Ag2MgSnSe4 (I-4)
functional: r²SCAN+rVV10
percent change of axes for 1 percent of volume (a): 0.31
percent change of axes for 1 percent of volume (c): 0.39

trigonal TiMnTeO₆ (No. 163)
functional: r²SCAN+U
mean phonon frequency (Mn): 157 cm-1
mean phonon frequency (Ti): 309 cm-1
mean phonon frequency (Te): 247 cm-1
mean phonon frequency (O): 463 cm-1

monoclinic Sn₂MgF₆ (No. 14), mobile electrons
functional: HSE06 + spin-orbit coupling
Seebeck coefficient at 300 K (doping 1e+18 per cm³): -556 μV/K
Seebeck coefficient at 300 K (doping 1e+19 per cm³): -360 μV/K
Seebeck coefficient at 300 K (doping 1e+20 per cm³): -182 μV/K
Seebeck coefficient at 300 K (doping 1e+21 per cm³): -57 μV/K

rhombohedral AlMg₂SbO₆ (No. 146)
functional: DFT (r2SCAN)
theoretical non-polar reference's band gap: 4.13 eV